{"compound": "amorphous SiO2 with 4.1 OH per nm²", "system": "reaction O-H* + MoO2Cl2 → O-MoO2Cl* + HCl at a full inhibitor layer of hexamethyldisilazane (bound by SiMe3(NHSiMe3) + H* → SiC3H9* + SiC3H11N; 2.8 per nm²), 1.45 nm² cell, gas at 10 Pa", "method": "transition-state theory on optB88-vdW//r2SCAN+rVV10", "remark": "not checked against measurements; one patch of a glass that a learned potential made; the slab has a lower form; with estimated vibrations", "Arrhenius parameter Ea for the rate constant from the adsorbed state at 400 °C [eV]": 1.13, "log10 of the first-order rate constant for reaction of the adsorbed species, in s⁻¹, at 400 °C": 3.0, "log10 of the back-reaction rate constant in s⁻¹ at 400 °C": 8.0, "log10 γ (γ = reaction probability per collision) at 400 °C": -10.5}